With transition-state theory on optB88-vdW//r2SCAN+rVV10, we obtain for bis(acetylacetonato)dicarbonylruthenium adsorbed on a full inhibitor layer of bis(dimethylamino)dimethylsilane (bound by SiMe2(NMe2)2 → SiC4H12N* + C2H6N*; 1.1 per nm²), less one molecule per cell, on clean TiN (100) facet (1.78 nm² cell) (remark: not checked against measurements; with estimated vibrations) an Arrhenius activation energy for molecular desorption (250 °C) of 4.12 eV, a log10[k_des,mol (s⁻¹)] at 150 °C of -27.0, a log10[k_des,mol (s⁻¹)] at 250 °C of -17.6 and a log10[k_des,mol (s⁻¹)] at 350 °C of -11.3.